Simulation summary

At the r²SCAN level, D022 TaAl3 (I4/mmm) shows a G of 115 GPa and an elastic modulus of 272 GPa.
At the r²SCAN level, CaSrO2 (R-3m, No. 166) shows a G of 68 GPa and an elastic modulus of 167 GPa.
At the r²SCAN level, Sn2Zn2Sb3P (C2, No. 5) shows a G of 30 GPa and an elastic modulus of 76 GPa.
According to r2SCAN+rVV10, ZrPbO4 (Cmmm, No. 65) has a G of 74 GPa and an elastic modulus of 196 GPa.
At the r²SCAN level, GaNb6Ta (Pm-3, No. 200) shows a G of 71 GPa and an elastic modulus of 187 GPa.
At the r2SCAN+U level, weberite-type AlNiAg2F7 shows a G of 30 GPa and an elastic modulus of 81 GPa.
At the r²SCAN level, CuDyBaTe3 (Cmcm, No. 63) shows a G of 19 GPa and an elastic modulus of 49 GPa.
According to r2SCAN+U, V4Cu3CaO12 (R-3, No. 148) has a G of 119 GPa and an elastic modulus of 305 GPa.